Simulation summary

compound	system	method	remark	shortest bond of Al (at its best place at the wall) [Å]	Bader charge of Al (at its best place at the wall) [e]	shortest bond of Al (in its preferred domain) [Å]	Bader charge of Al (in its preferred domain) [e]
Al in place of Zr paired with a vacancy of O at the 180° domain wall on (010) in polar orthorhombic (Pca21) ZrO2	with the tetragonal pattern reversed and the polar layers in register, which is locally Pbca, charge +1, defect at (0, 0, 0) and (-0.25, -0.25, -0.25) of the non-polar parent's cell, 3-fold O site, one defect per 54 Å² of wall	r²SCAN+rVV10	the defect changes its form as the wall passes	1.83	2.59	1.83	2.59